The reaction O-H* + Hf(NMe2)4 → O-Hf(NMe2)3* + HNMe2 (Hf(NMe2)4 = tetrakis(dimethylamido)hafnium) at a full inhibitor layer of butanethiol (bound by BuSH + OH* → C4H9S* + H2O; 5.2 per nm²) on amorphous InGaZnO4 with 6.9×10¹⁴ OH/cm² (1.16 nm² supercell, gas pressure 10 Pa) was studied in transition-state theory on r2SCAN+rVV10 (remark: not checked against measurements; from a constrained structure, not a true saddle; one patch of a glass that a learned potential made; the final products' energy is unknown; the slab has a lower form; with estimated vibrations), where its lg(r_net / s⁻¹) per site, competing pathways excluded, T = 150 °C equals -57.2, its lg(r_net / s⁻¹) per site, competing pathways excluded, T = 250 °C equals -47.4 and its lg(r_net / s⁻¹) per site, competing pathways excluded, T = 350 °C equals -40.7.

1,3-dimethylimidazol-2-ylidene adsorbed on amorphous SiO2 with 4.1 OH per nm² (molecularly adsorbed at 0.69 per nm²) was studied in ωB97M-V//r2SCAN+rVV10 (remark: the same calculation in r2SCAN+rVV10 missed its lab check; one small patch, and a learned potential made the glass; the surface is metastable, as it has a lower form; at best metastable, as a reacted form is lower in r2SCAN+rVV10), where its energy of adsorption, negative when adsorption is favorable equals -1.21 eV.